Calculated properties

Nb₂Si [I4/mcm] was studied in r2SCAN, where its bulk modulus B0 equals 200 GPa. Within r2SCAN, CdFeO₃ [Pnma] is found to have a magnetization M of 0.00 μB/atom. Within HSE06+D3, LiSnF₃ [Cmc2₁] is found to have an atomic volume of 13.2 Å³ per atom. Li2Sr2Te3 [R-3m] was studied in PBE, where its D_calc equals 4.29 g cm⁻³, its E_hull (compound itself excluded from the hull) equals 2 meV atom⁻¹ and its atomisation energy per atom equals 3.40 eV atom⁻¹. KAgZrSe₃ [Cmcm] was studied in PBE, where its D_calc equals 5.00 g cm⁻³ and its atomisation energy per atom equals 3.96 eV atom⁻¹. Within LAK, KBaMg₃P₃ [P4/nmm] is found to have an atomic volume of 24.4 Å³ per atom. Within HSE06, LuSBr [P4/nmm] is found to have a calculated smallest direct band-gap energy Eg,dir of 0.98 eV. Within r2SCAN+rVV10, LiMnP [P4/nmm] is found to have a largest atomic magnetic moment of 3.52 μ_B, a saturation magnetisation μ_0M_s of 0.00 T and a ferromagnetic stabilization energy relative to the lowest competing magnetic order of -396 meV per magnetic atom.